{"compound": "Ni2 Pd1", "space_group": "P-3m1", "method": "MGGAC", "magnetic moment per atom [μB per atom]": 0.62}
{"compound": "Au1 C4 Cu1 Rb2", "space_group": "P4/mmm", "system": "1 + 1 superlattice", "method": "PET-MAD-S 1.6 (machine-learned potential)", "C44 [GPa]": 0.89, "Poisson's ratio (Voigt–Reuss–Hill average)": 0.299}
{"compound": "MnPtS4", "space_group": "C2/m", "method": "rev-vdW-DF2", "E_f [eV/atom]": -0.55}
{"compound": "Al1 Hf1 N1 Ti1 Zr1", "space_group": "Amm2", "system": "1 + 1 superlattice", "method": "HISS", "computed bandgap [eV]": 0.00}
{"compound": "Ag4 Al2 Mn1 Zn1", "space_group": "P4/mmm", "method": "PET-OMat-S (machine-learned potential)", "bulk modulus [GPa]": 93}
{"compound": "Ag1 Pt1 Rh1", "space_group": "P2/m", "system": "1 + 1 superlattice", "method": "DFT (PBEsol)", "Debye temperature Θ_D from the average sound velocity [K]": 309.9}
{"compound": "TiO₂-II", "space_group": "Pbcn", "method": "DFT (r2SCAN)", "median optical transition energy E_med [eV]": 5.554}
{"compound": "Ta2Nb5V5", "space_group": "P2/c", "system": "2 + 2 superlattice", "method": "DFT (PBEsol)", "computed bandgap [eV]": 0.00}
{"compound": "Y2Pt2NiPdIn2", "space_group": "P3m1", "system": "1 + 1 superlattice", "method": "DFT (r2SCAN)", "E_f [eV/atom]": -0.88}
{"compound": "In2AlGaN2As2", "space_group": "Pm", "system": "1 + 1 superlattice", "method": "DFT (r2SCAN)", "electronic DOS in a window of about ±0.4 eV centered on the Fermi energy [states/eV per atom]": 0.083}
{"compound": "Cu1 Pd1 Se2 Te2", "space_group": "P2/m", "system": "3 + 3 superlattice", "method": "SevenNet-0 (machine-learned potential)", "E_f [eV/atom]": -0.19}
{"compound": "F1 Sc1 Se1", "space_group": "P4/nmm", "method": "DFT (r2SCAN)", "harmonic mean of the directional hole effective masses [m_0]": 0.472}
{"compound": "TaNbCo4", "space_group": "Pmma", "system": "2 + 2 superlattice", "method": "SevenNet-0 (machine-learned potential)", "E_f [eV/atom]": -0.22}
{"compound": "Mo1 Pd1 Pt1", "space_group": "Cmme", "system": "2 + 2 superlattice", "method": "DFT (r2SCAN)", "bulk modulus [GPa]": 243}
{"compound": "Mn6CoNi", "space_group": "P-6m2", "system": "2 + 2 superlattice", "method": "DFT (r2SCAN)", "electronic DOS in a window of about ±0.4 eV centered on the Fermi energy [states/eV per atom]": 1.230}
{"compound": "Mo4Fe", "space_group": "I4/m", "method": "rMS-RPBEl", "remark": "doubtful: it includes the strain energy of another functional's geometry", "E_f [eV/atom]": 0.11}
{"compound": "HfFeAg4", "space_group": "F-43m", "method": "AM05", "remark": "doubtful: it includes the strain energy of another functional's geometry", "E_f [eV/atom]": 0.38}
{"compound": "NbSeSH", "space_group": "R3m", "system": "2 + 2 superlattice", "method": "HSE06+D3(BJ)", "volume per atom [Å^3/atom]": 14.8}
{"compound": "PtNiGe", "space_group": "P4/nmm", "method": "PET-OMat-S (machine-learned potential)", "C44 [GPa]": 12.72, "highest Gamma-point phonon wavenumber of the calculated cell [cm⁻¹]": 274.5, "Poisson's ratio (Voigt–Reuss–Hill average)": 0.425, "longitudinal sound velocity v_l (polycrystalline) [km/s]": 4.131, "polycrystalline transverse sound velocity [km/s]": 1.491, "Debye temperature Θ_D from the average sound velocity [K]": 209.6}
{"compound": "Ag1 Ga2 Hg1 O4", "space_group": "P-6m2", "method": "WC", "remark": "doubtful: it includes the strain energy of another functional's geometry", "E_f [eV/atom]": -1.30}
{"compound": "Be1 Cu2 S4 Si1", "space_group": "Amm2", "method": "PET-MAD-S 1.6 (machine-learned potential)", "volume per atom [Å^3/atom]": 16.7}
{"compound": "Bi1 In1 Te2", "space_group": "R-3m", "method": "DFT-LDA", "volume per atom [Å^3/atom]": 30.9}
{"compound": "FeCoNi3", "space_group": "R3m", "method": "DFT (r2SCAN)", "remark": "doubtful: it includes the strain energy of another functional's geometry", "E_f [eV/atom]": 0.00}
{"compound": "Co2 Cu6 Ni1 Pt1", "space_group": "Pm", "method": "DFT (PBEsol)", "lattice parameter a [Å]": 4.329, "b-axis length [Å]": 2.560, "c [Å]": 10.46, "density [g/cm³]": 10.87, "average distance from each atom to its closest neighbor [Å]": 2.495, "conventional-cell β [deg]": 97.09}